Calculations on a Si atom (bonded to 2 H and N, and to 2 O of the surface) of intact adsorbed SiH3(NMe2) on hydroxylated (-111) surface of monoclinic HfO2 with 2.3 terminal and 2.3 bridging OH groups per nm² (adsorbed at an areal density of 0.76/nm²) with PBEsol ΔSCF on r2SCAN+rVV10 geometries (remark: not checked against measurements) yield a core-level Si 2p3/2 binding-energy shift (relative to Si bonded to 3 H and N in gaseous SiH3(NMe2)) of -0.59 eV.

With r2SCAN ΔSCF on r2SCAN+rVV10 geometries, we obtain for a Si atom (bonded to 2 F, and to 3 Cu of the surface) of intact adsorbed SiF2 on Cu(111) (clean surface) (adsorbed at an areal density of 1.14/nm²) (remark: not checked against measurements) a Si 2p3/2 BE shift from Si with 2 bonded F neighbors in SiF2 vapor (WF of the adsorbate-free surface added) of -4.48 eV, an initial-state Si 2p3/2 binding energy shift (vs. Si bound to 2 F in gaseous SiF2, work function of the adsorbate-free surface added) of 0.31 eV and a final-state (FS) term of the Si 2p3/2 CLS (ref. Si bound to 2 F in SiF2 gas, adsorbate-free surface WF added) of -4.79 eV.

Calculations on a Si atom (in C3H9Si; bonded to 3 C, and to O of the surface) of the adsorbed product of the step O-H* + SiMe3(NMe2) → O-SiMe3* + HNMe2 on hydroxyl-terminated alpha-Al2O3(0001) with 5.1 terminal and 5.1 bridging OH groups per square nanometer (adsorbed at an areal density of 0.73/nm²) with PBEsol ΔSCF on r2SCAN+rVV10 geometries (remark: not checked against measurements; the product may have lower forms) yield a Si 2p3/2 core-level shift relative to Si bonded to N and 3 C in gas-phase SiMe3(NMe2) of -0.21 eV.